Computed values

[DFT (PBEsol)] Na2SiO3 in Cmc21, +2.4% biaxial strain in the (010) plane, other dimensions held: mean nearest-neighbor separation = 1.869 Å, shortest Si–neighbor distance in the first coordination shell = 1.618 Å, longest Si–X distance (X = first-shell neighbor) = 1.700 Å